ωB97X-D3(BJ) run on first-order saddle point along the gas-phase oxidative-addition pathway from PtCl₂(CO)₂ + HBr to PtHBrCl₂(CO)₂, singlet path finished: distance between the Br and H atoms of the bond being broken = 1.78 Å, MBO of the breaking Br–H bond = 0.47, bond-forming Pt···Br distance = 2.62 Å, MBO of the forming Pt–Br bond = 0.47, bond-forming Pt···H distance = 1.66 Å, MBO of the forming Pt–H bond = 0.50